Simulation summary

Calculations on PbZn$_4$S$_3$Se$_2$ (Imm2, #44) with hybrid DFT (HSE06) yield a crystallographic density D$_x$ of 5.047 g/cm3, a ⟨d$_{NN}$⟩ of 2.437 Å, a unit cell dimension a of 3.979 Å, a unit-cell edge length b of 4.024 Å, a c of 29.71 Å and an average distance from the Zn site to its 4 nearest neighbors of 2.410 Å.